According to GFN1-xTB (tight binding), cubic AlP ((110) in-plane biaxial strain of -1%) has a strain-induced change in total energy of 1.881 meV/atom and an average of the two in-plane principal stresses (tension taken as positive) of -1.444 GPa.
According to r2SCAN, ordered GaP₀.₅As₀.₅ (P3m1, trigonal) (under +2.25% shear between [11-20] and [1-100]) has a strain-induced change in total energy of 1.800 meV/atom and a shearing stress (τ) of 1.193 GPa.
At the PET-OMAD-S (machine-learned potential) level, CsAuCdSe2 (Cmme) (+1.5% biaxial strain in the (001) plane, other dimensions held) shows a strain-induced change in total energy of 1.578 meV/atom and an average of the two in-plane principal stresses (tension taken as positive) of 0.540 GPa.
At the r2SCAN level, LiSn₂I₅ (C2, monoclinic) (ε = +2% along [100], all other strain components zero) shows a strain-induced change in total energy of 0.992 meV/atom and a uniaxial tensile stress (negative in compression) of 0.384 GPa.
At the MACE-MPA-0 (machine-learned potential) level, CrGe (P2₁3, cubic) ((001) in-plane biaxial strain of +1.5%) shows a strain-induced change in total energy of 5.147 meV/atom and an average of the two in-plane principal stresses (tension taken as positive) of 3.899 GPa.
At the PBEsol level, ordered Ba₀.₅Sr₀.₅SnN₂ (I-4, tetragonal) (ε = +1% along [110], all other strain components zero) shows a strain-induced change in total energy of 0.785 meV/atom and a uniaxial tensile stress (negative in compression) of 1.438 GPa.
At the PBEsol level, MgZnHgO₃ (P2/m, monoclinic) (ε = +2% along [001], all other strain components zero) shows a strain-induced change in total energy of 5.065 meV/atom and a uniaxial tensile stress (negative in compression) of 6.761 GPa.
According to r2SCAN, Ba₃PtO₄ (I4/mmm, tetragonal) ((001) in-plane biaxial strain of -1%) has a strain-induced change in total energy of 3.673 meV/atom and an average of the two in-plane principal stresses (tension taken as positive) of -3.278 GPa.
At the PET-OMat-S (machine-learned potential) level, AlB₂N₃ (P6₃mc, hexagonal) ((0001) in-plane biaxial strain of -1%) shows a strain-induced change in total energy of 3.260 meV/atom and an average of the two in-plane principal stresses (tension taken as positive) of -7.109 GPa.
According to PBEsol, ordered Ga₀.₅Al₀.₅BN₂ (R3m, rhombohedral) ((0001) biaxial strain, ε∥ = +2%, ε⊥ = 0) has a strain-induced change in total energy of 11.15 meV/atom and an average of the two in-plane principal stresses (tension taken as positive) of 10.78 GPa.
According to HSE12s, Ag₅Sn (R32, rhombohedral) ((10-10) in-plane biaxial strain of +2.4%) has a strain-induced change in total energy of 3.221 meV/atom and an average of the two in-plane principal stresses (tension taken as positive) of 1.850 GPa.
According to LDA, rhombohedral BaTiO₃ (under uniaxial strain of +1.5% in the [11-20] direction) has a strain-induced change in total energy of 1.885 meV/atom and a uniaxial tensile stress (negative in compression) of 3.311 GPa.